DFT results

| crystal | functional | remark | log10 of the rate per molecule in s⁻¹ under 100 Pa of the co-reactant (200 °C) | log10 of the rate per molecule in s⁻¹ under 100 Pa of the co-reactant (300 °C) | log10 of the rate per molecule in s⁻¹ under 100 Pa of the co-reactant (400 °C) |
|---|---|---|---|---|---|
| gas-phase reaction Si(nPr)(OMe)3 + NH3 → Si(nPr)(NH2)(OMe)2 + MeOH | transition-state theory on PBE0-D3(BJ) | not checked against measurements; the barrier from the reactants' complex may be much higher | -11.1 | -8.8 | -7.2 |